crystal; space group; functional; formation enthalpy [eV per atom]
orthorhombic LiFr₂PS₄; Fddd; r²SCAN+rVV10; -1.16
Ba3Ir4Si16; I4/mmm; DFT (r2SCAN); -0.41
orthorhombic ordered Ba₀.₅Sr₀.₅Ni; Amm2; DFT (r2SCAN); 0.07
monoclinic K₂Rb₃TeO₆; C2/m; DFT (r2SCAN); -1.45
monoclinic MnNaBO₃; C2/c; r²SCAN+U; -2.31
monoclinic K₂AcScTe₄ (potassium actinium scandium telluride); P2/m; r²SCAN+rVV10; -1.57
orthorhombic AgGeO₃; Pmma; r²SCAN+rVV10; -1.07
hexagonal Sc₄CuC₂Bi; P6̄m2; DFT (r2SCAN); -0.56
monoclinic Ba₈PdGa₂ intermetallic; C2/m; DFT (r2SCAN); -0.27
Nb2F13; P-1; r²SCAN+rVV10; -2.63
SmCo4B4; P42/n; DFT (r2SCAN); -0.42
Na2AcNpCl8; P2/m; r²SCAN+rVV10; -2.49
tetragonal La₂FeNi₃As₄ (lanthanum iron nickel arsenide); P4̄m2; DFT (r2SCAN); -0.86
K2Sb4O11; C2/m; DFT (r2SCAN); -1.67
monoclinic C₁₅H₁₈O₃; C2; r²SCAN+rVV10; -0.19
LiPmS2; R-3m; DFT (r2SCAN); -2.06
hexagonal Lu₂TlC (lutetium thallium carbide); P6₃/mmc; DFT (r2SCAN); -0.56
orthorhombic Y₃Ni₄ intermetallic; Cmcm; DFT (r2SCAN); -0.35
ZrZn12; I4/mmm; DFT (r2SCAN); -0.15
monoclinic Sr₃Ce₂UN₆ (strontium cerium uranium nitride); C2/m; DFT (r2SCAN); -1.45
cubic Li₂AuGa intermetallic; F4̄3m; DFT (r2SCAN); -0.53
rhombohedral Pt₂Te₄Cl; R3̄m; r²SCAN+rVV10; -0.51
CaYZnAl; P4mm; DFT (r2SCAN); -0.33
tetragonal Hf₂RhAg₃ intermetallic; P4mm; DFT (r2SCAN); -0.25